When acetic acid adsorbed on Ir(111), with a quarter layer of O in fcc hollows (2×2) (coverage 0.98 per nm², intact) is calculated with r²SCAN+rVV10 (remark: at best metastable, as a reacted form is lower in r2SCAN+rVV10), the slab deformation energy is 0.09 eV, the adsorbate preparation energy is 0.22 eV, the interaction term of the adsorption energy, with adsorbate and surface in their deformed geometries is -1.53 eV and the nonlocal dispersion contribution to the adsorption energy is -0.34 eV.
When the etch step *NH2 + *NH → *N + NH3(g) (NH3 forming from NH2 and a neighbouring NH; once the site has reacted with 3 HCl) on bare β-Si3N4(0001) (1.50 nm² cell) is calculated with transition-state theory on ωB97M-V//r²SCAN+rVV10 (remark: not checked against measurements; the initial surface may have a lower form; the products lie above the transition state; the surface is metastable, as it has a lower form), the log10(k/s⁻¹) for barrier crossing at 25 °C is -4.1, the log10(k/s⁻¹) for barrier crossing at 250 °C is 3.3 and the log10(k/s⁻¹) for barrier crossing at 600 °C is 7.3.
We ran a mean-field microkinetic model on rev-vdW-DF2 (worse than guessing on published processes) on thermal ALD of Mo3Si on Si-terminated Mo3Si(110) from MoI4, then SiH4, then H2 (doses: 10 Pa for 2 s then 100 Pa for 10 s then 100 Pa for 10 s, with 5 s purges) (remark: this model missed its lab check; growth from the precursor alone may be false; some by-products' volatility is assumed; by-products leave only because the model's crowding weakens their binding; self-limited growth, off the film's composition; the amount may depend on the film's assumed reach) and found that its net growth per cycle (GPC) of Mo at 200 °C is 20 atoms/nm² and its net growth per cycle (GPC) of Si at 200 °C is 39 atoms/nm².
When V_Al in α-Al2O3 (space group R-3c) (spin-polarized, total moment 2 μB at charge state -1 and 1 μB at charge state -2, not the lowest-energy structure but a metastable one at charge state -1) is calculated with r2SCAN meta-GGA (remark: less sure for a partly filled level; such values missed their lab check), the Franck–Condon energy EFC in final charge state -1, from the ground-state geometry of initial charge state -2 is 0.53 eV, the SHR in charge state -1, from the geometry of charge state -2 is 6.9, the effective vibrational quantum ħΩ at charge -1 along the generalized coordinate Q between charge states -1 and -2 is 43 meV, the Franck–Condon energy EFC in final charge state -2, from the ground-state geometry of initial charge state -1 is 0.61 eV, the SHR in charge state -2, from the geometry of charge state -1 is 8.4 and the effective vibrational quantum ħΩ at charge -2 along the generalized coordinate Q between charge states -1 and -2 is 45 meV.